Simulation summary

| Compound | Space group | System | Functional | Remark | Result |
|---|---|---|---|---|---|
| cobalt metal | Fm3̄m, #225 | (111)[1̄1̄2] shear loading, all other σij = 0 | GGA-PBEsol | past the first instability in PBEsol | volume strain εV under 17.5% applied shear strain 1.4 %; volume strain εV under 21% applied shear strain 2.1 %; volume strain εV under 24.5% applied shear strain 3.0 %; volume strain εV under 28% applied shear strain 4.0 %; volume strain εV under 31.5% applied shear strain 4.8 % |
| one H atom on freestanding h-BN monolayer with a 4-atom nanopore (one B and its 3 nearest neighbours missing) | - | - | HSE06-D3(BJ) on r2SCAN+rVV10 geometries | barely checked against measurements | E(host) + E(free atom) − E(host + atom) at the lowest-energy site 1.70 eV; formation energy at the deepest site with ½ H₂ as reference 0.56 eV; energy of the deepest site relative to adsorption on the pristine sheet -1.67 eV |
| boron nitride | F4̄3m, #216 | lattice B atom given an initial recoil energy, PKA bonded to 4 N, 184-atom supercell, 0 K, recoil along [-1 1 0.2], 43° from the direction to a bonded neighbor, impact parameter 0.3 Å relative to the B atom 2.5 Å ahead | r2SCAN molecular dynamics | - | peak displacement of the struck atom (29.7 eV recoil) 3.35 angstrom; peak displacement of the struck atom (32.6 eV recoil) 3.44 angstrom; peak displacement of the struck atom (35.7 eV recoil) 3.51 angstrom; peak displacement of the struck atom (42.8 eV recoil) 3.61 angstrom; peak displacement of the struck atom (51.4 eV recoil) 3.73 angstrom; peak displacement of the struck atom (61.6 eV recoil) 3.75 angstrom |
| amorphous Ga-Zn oxide (Ga:Zn = 1:5) | - | O atom (bonded to 1 Ga and 2 Zn; 2.74 Å from the defect) at an O vacancy holding one H (charge -1; as H on metal; the missing O was bonded to 4 Zn; nearest metals Zn at 1.6 Å, Zn at 1.8 Å, Zn at 2.1 Å, Zn at 2.3 Å and Zn at 3.1 Å) | LAK on r2SCAN geometries | such values missed their lab check; a learned potential made the glass; it may ionize in a larger cell; metals trap two of the electrons, and in HSE06 such forms are almost never as stable as charge +1 | ¹⁷O quadrupolar coupling constant C_Q 4.59 MHz |
| nitrogen at the coincidence-lattice interface between the (111) face of Cu and the (0001) face of Ti | - | 0.66 nm² of interface per solute atom, supercell with 4:3 surface cells, rotation angle 30°, in-plane strains in Ti of -0.6% and -0.6% | r²SCAN | not checked against measurements; an idealized interface, with no sites tried inside the Ti; a lower, rearranged form isn't counted; the conductor would break within itself first | free-surface segregation energy from an interstitial site in bulk Cu (negative if bound) (solute on the Ti fracture surface) -4.90 eV |
| 4H-carborundum | - | Si–F defect pair (Si(C)–Fᵢ), most stable configuration of each charge state | HSE | not checked against measurements | lowest of the three principal elastic dipole components, charge +1, Fermi level pinned to the VBM (positive = lattice dilation) 28.1 eV; median eigenvalue of Pij for q = +1 and EF = Ev (positive = lattice expansion) 30.6 eV; highest elastic dipole principal value for the defect with charge +1, Fermi level at the top of the valence band (expansion positive) 38.0 eV |
| MgCl₂ (top)/ZrS₂ (bottom) bilayer with antiparallel alignment and AbC AcB stacking | - | stacking written from the bottom layer up, anion sites capitalized, lattice mismatch fully accommodated by strain | r2SCAN+rVV10 | not checked against measurements | distance from the top atomic plane of the lower layer to the bottom atomic plane of the upper layer 3.089 angstrom; Δφ (electrostatic potential in vacuum, above minus below) 79.2 mV; interlayer shear phonon frequency with the layers treated as rigid 20.1 cm^-1; interlayer breathing mode frequency in the rigid-layer approximation 41.2 cm^-1; transferred electron density Δn (bottom layer → top layer) -2.06 ×10¹² cm⁻² |
| gas-phase protolysis MoH2(EtCp)2 + HI → MoH(EtCp)2I + H2 | - | - | transition-state theory with Eckart tunneling on PW6B95-D3(BJ)//ωB97X-D3(BJ) | the same calculation in ωB97M-V missed its lab check on rates | decadic logarithm of the reaction rate constant in cm³ per molecule per second at 100 °C in the high-pressure limit -21.8; decadic logarithm of the reaction rate constant in cm³ per molecule per second at 200 °C in the high-pressure limit -20.1; decadic logarithm of the reaction rate constant in cm³ per molecule per second at 300 °C in the high-pressure limit -18.9; decadic logarithm of the reaction rate constant in cm³ per molecule per second at 400 °C in the high-pressure limit -18.0 |
| hydroxylated m-ZrO₂(1̄11) surface bearing 2.3 terminal and 2.3 bridging OH plus 2.3 H₂O per nm² | - | reaction O-H* + ZnEt2 → O-ZnEt* + C2H6 (first ligand exchange), 1.33 nm² supercell | HSE06-D3(BJ)//r2SCAN+rVV10 | not checked against measurements; other bonds change too | E(separated products) − E(separated reactants) -1.36 eV; product-complex energy relative to the separated reactants (products adsorbed, not yet desorbed) -1.69 eV; ΔE_des of the gaseous product 0.34 eV |
| bare (001) surface of β-Mo₂N | - | etch step CH3F(g) → CH3 (on 1 Mo) + F (on 1 Mo) (CH3F breaking its C-F bond), 1.44 nm² supercell | transition-state theory on rev-vdW-DF2//r2SCAN+rVV10 | not checked against measurements; its electronic state is in doubt; r2SCAN+rVV10's magnetism here may be an artefact; the surface is metastable, as it has a lower form | log10 of the pseudo-first-order rate constant in s⁻¹ per free site, from the gas at 1 Torr and 25 °C -0.7; log10 of the pseudo-first-order rate constant in s⁻¹ per free site, from the gas at 1 Torr and 250 °C 1.0; log10 of the pseudo-first-order rate constant in s⁻¹ per free site, from the gas at 1 Torr and 600 °C 2.3; base-10 logarithm of the forward rate constant in s⁻¹ at 25 °C, with the adsorbed state as the initial state 3.2; base-10 logarithm of the forward rate constant in s⁻¹ at 250 °C, with the adsorbed state as the initial state 7.7; base-10 logarithm of the forward rate constant in s⁻¹ at 600 °C, with the adsorbed state as the initial state 10.1 |
| wurtzite zinc monoxide | P6₃mc, #186 | Li–Si defect pair (Li(Zn)–Si(Zn)), charge +1, Cs symmetry, atom: the defect's Si, with 4 O as neighbours | r²SCAN | further local modes may be missing | largest eigenvalue of the on-site force-constant matrix (all other atoms held fixed) 41.9 eV/Å²; on-site force constant along the intermediate principal axis (all other atoms fixed) 38.0 eV/Å²; smallest eigenvalue of the on-site force-constant matrix with all other atoms held fixed 37.9 eV/Å² |
| reaction MoH2(EtCp)2* → MoH2(cyclo[C(CH2CH2)CHCHCHCH])(EtCp)* + H* on Mo(110) precovered with 9.1 O per nm² | - | supercell area of 1.75 nm² | r2SCAN+rVV10//rev-vdW-DF2 | the same calculation in rev-vdW-DF2 missed its lab check on clean surfaces' barriers | ETS relative to the gas-phase reactant -2.98 eV; ΔΔE_TS (covered − clean, each vs. gas phase) 1.53 eV |
| ZrS₂/CuInP₂Se₆ heterostructure (monolayer on polar monolayer) | - | √3×√3 on 1×1, rotated 30°, polar layer strained to match, dipole switched from pointing away from ZrS₂ to pointing toward it | optB86b-vdW | not checked against measurements; rough, as the gap is nearly or fully closed | change in the electrostatic potential jump across the slab (upper minus lower vacuum) 0.585 V; ΔVBO (ZrS₂ VBM − polar-layer VBM) -0.255 eV; change in conduction band offset (ZrS₂ CBM minus polar-layer CBM) -0.273 eV; change in the atom-averaged electrostatic potential difference V(ZrS₂) − V(polar layer) 0.266 V |
| In-Ga-Zn oxide (amorphous, 3:2:1 metal atomic ratio) | - | In atom (with a share of the trapped electrons; neighbours O at 2.10, 2.16 and 2.29 Å; nearest metal In at 2.99 Å; 2.49 Å from the defect) at interstitial H (charge -1; as a hydroxyl; nearest metals In at 2.5 Å, In at 2.6 Å, Ga at 2.6 Å, In at 2.6 Å and In at 2.8 Å) | LAK on r2SCAN geometries | such values missed their lab check, which had only other elements; a learned potential made the glass; it may ionize in a larger cell; metals trap two of the electrons, and in HSE06 such forms are almost never as stable as charge +1 | QCC C_Q for In-115 330 MHz; asymmetry parameter η of the electric field gradient tensor 0.51 |
| In-Ga-Zn oxide (amorphous, 5:1:6 metal atomic ratio) | - | O atom (bonded to 1 In, 1 Ga and 1 Zn; 3.14 Å from the defect) at an O vacancy holding two H (charge +2; as one H on metal and a hydroxyl; the missing O was bonded to 2 In and 1 Ga; nearest metals Ga at 1.8 Å, In at 2.3 Å, In at 2.4 Å, Zn at 3.4 Å and Zn at 3.7 Å) | LAK on r2SCAN geometries | such values missed their lab check; a learned potential made the glass | ¹⁷O quadrupolar coupling constant C_Q 3.88 MHz |
| Ru(cyclo-CH₂CHCHCHCHCH)(CO)₃ adsorbed on the Ru(101̄1) surface | - | - | rev-vdW-DF2 | an adsorbate's ring lies on the surface, and has nearly left its metal; some starts fell apart, so it may be short-lived | work-function difference between the surface with and without the adsorbate, one adsorbate per 1.59 nm² -0.27 eV |
| bare monoclinic HfO2(-111) | - | I atom (in I3Ti; bonded to Ti, and to Hf of the surface) of reacted TiI4 (split into I3Ti (on Hf and O) and I (on Hf)), coverage 0.76 per nm² | HSE06 ΔSCF on r2SCAN+rVV10 geometries | not checked against measurements; other products may be lower | core-level I 3d5/2 binding-energy shift (relative to I bonded to Ti in gaseous titanium tetraiodide) -1.36 eV |
| prereaction complex for the ligand exchange TaH₂F₃(g) + SiH₄(g) → TaH₃F₂(g) + SiH₃F(g) | - | singlet state | r2SCAN-D4//ωB97X-D3(BJ) | not checked against measurements | enthalpy relative to the separated reactants at 298 K -34.3 kJ/mol |
| entrance-channel complex for gas-phase formation of Ta(GeH₂I)I₄ from TaI₅ and GeH₂ by insertion | - | singlet state | ωB97M-V//ωB97X-D3(BJ) | not checked against measurements | enthalpy relative to the separated reactants at 298 K -129.8 kJ/mol |
| In-Ga-Zn oxide (amorphous, 1:3:6 metal atomic ratio) | - | Ga atom (bonded to 5 O at 1.85 to 2.03 Å), pristine structure from quench run 5 | LAK on r2SCAN geometries | such values missed their lab check; a learned potential made the glass | ⁷¹Ga quadrupolar coupling constant C_Q 15.3 MHz |
| hydrogen-passivated Ge(100)-2×1 surface with one hydrogen atom on each dimer atom | - | etch step F2(g) → F (on a further Ge) + F (on the site's own Ge), with none of the surface's bonds parted, though Ge-Ge is stretched to 3.0 Å (the first reaction of F2 near the Ge-Ge back bond of (*Ge)2GeF2; once the site has reacted with 1 HF), cell area 1.28 nm² | r2SCAN+rVV10 | this method missed its lab check on barriers; another bond may react more easily; no saddle was found | energy barrier measured from the path's initial state 0.00 eV |
| inward diffusion of O at the Pd(111) surface | - | the most weakly bound atom of an adsorbed layer of 15.1 O atoms/nm² (9 per cell), with the others left on the surface, from its most stable site on the surface to that up to 2.15 Å deep | RPBE on rescaled rev-vdW-DF2 geometries | not checked against measurements; metastable, as a structure with a displaced host atom lies over 1 eV lower; the highest saddle may be that of a move along the surface; the saddle leads to a state with a displaced host atom; not the effective barrier, as the route passes a lower minimum that would trap the atom | saddle-point energy relative to the initial site, ZPE not included 0.50 eV |
| In-Ga-Zn oxide (amorphous, 10:1:1 metal atomic ratio) | - | In atom (bonded to 5 O at 2.03 to 2.27 Å), pristine structure from quench run 7 | r2SCAN with semicore states | such values missed their lab check, which had only other elements; a learned potential made the glass | QCC C_Q for In-115 121 MHz |
| corundum (aluminium oxide) | - | F–vacancy defect pair (F(O)–V(O)), total magnetization (μB): 0 for q = +1, 1 for q = 0, metastable minimum for q = +1 | HSE | such values missed their lab check | emission FWHM at 0 K for hole capture in charge state 0 0.70 eV |
| the aqueous cleavage of the Y-O bond of Y(OH)2(H2O)-OSi(OH)3 (a cluster model of a silicate of Y) by F⁻ | - | 3 further explicit waters, etchant at 1 mol/L, a path on which the metal first binds the new group | ωB97M-V/SMD//B3LYP-D4 | this method missed its lab check; includes the metal's uptake of water; the metal may hold too few waters; forms with a further bridge, which can be much lower, were left out | electronic energy of the uncleaved intermediate with a new non-water group attached to the metal, relative to the sum of the isolated reactant energies -140.6 kJ/mol; electronic energy ΔE of the second TS (rupture of the Y–O bond) measured from the separated reactants -108.0 kJ/mol; product complex (PC) electronic energy relative to infinitely separated reactants -116.4 kJ/mol |
| H_i near HfO₂/In-terminated InAs(001) | - | 1.3 Å into the InAs from interface 1, the upper cation-terminated (001) face of InAs against HfO2, bonded to 1 O at charge +1, bonded to 1 O at charge -1, Fermi level at the VBM of InAs, against H2 molecules | r²SCAN | one site in one model; its depth differs with its charge; not checked against measurements | formation energy, charge state +1 -0.95 eV |
| grain-boundary diffusion of S in the fcc Cu Σ5 (001) twist boundary | - | - | r²SCAN | this method missed its lab check | E_seg relative to the most stable bulk Cu site (negative = bound) -0.70 eV |
| bulk AlAs (F-43m) in which 1.56% of the aluminum sites are occupied by silicon (impurity density 3.4×10²⁰ cm⁻³) | - | periodically repeated neutral dopants, lattice constants fixed at the undoped r2SCAN values, no SOC | LAK on r2SCAN geometries | not checked against measurements | change in VBM energy due to doping, with the host atom cores as reference -0.014 eV; spectral weight retained by the valence band edge 99 %; Si character at the top of the valence band 0.1 %; doping-induced conduction band edge shift (aligned at the host cores) -0.038 eV; retained spectral weight at the conduction band minimum (CBM) 97 %; CBM weight on Si 3.5 % |
| amorphous Al2O3 on amorphous SiO2 | - | O atom (bonded to 3 Al at 1.83 to 1.86 Å; 2.4 Å from the defect's centre; 4.7 Å into the amorphous Al2O3 from the interface) at an O vacancy (charge 0; 3.7 Å into the amorphous Al2O3 from the interface) in a stack | r2SCAN ΔSCF on HSE06 geometries | atoms' shifts narrowly missed their lab check; one small model of the interface | O 1s BE shift vs. the same atom without the defect 0.13 eV |
| O vacancy near the HfO₂/SiO₂/Si₀.₇₅Ge₀.₂₅(001) interface (Si₀.₇₅Ge₀.₂₅ strained to Si) | - | 0.3 Å into the Si0.75Ge0.25 from interface 1, the upper (001) face of Si0.75Ge0.25 against SiO2, total charge 0, reaction: Si-Si + H2 → Si-H + H-Si | HISS | one path at one site in one model; not checked against measurements | activation energy of the forward reaction 2.55 eV; Ea,rev 1.86 eV; energy of the final state relative to the initial state 0.69 eV |
| defect complex of C_O and H near the interface of amorphous Al₂O₃ on amorphous InGaZn₄O₇ | - | at a depth of 6.6 Å in amorphous InGaZn₄O₇ from interface 1 | HISS | one site in one model; the glass itself may hold the carrier; the passivant doesn't stay bonded at the defect; includes a wider rearrangement of the stack; an unsure charge correction; its depth differs with its charge; the same calculation in HSE06 missed its lab check | E(+5/+3) − EV, with EV of amorphous InGaZn₄O₇ 2.82 eV |
| Al₂O₃ on the Ga-terminated GaAs(001) surface | - | added Mg atom (bonded to 3 O at 1.94 to 2.02 Å and 1 As at 2.48 Å; 0.2 Å into the amorphous Al2O3 from the interface) at a Ga dangling bond (backed by two As and one O) with Mg in place of the Ga (charge +2; 0.2 Å into the amorphous Al2O3 from the interface) in a stack | HSE06 ΔSCF | atoms' shifts narrowly missed their lab check; one small model of the interface; includes a wider rearrangement of the stack; atoms move off their sites; the defect has rebonded away from its first site | Mg 2p BE referenced to the GaAs VBM (calibrated to a single experimental peak) 49.83 eV |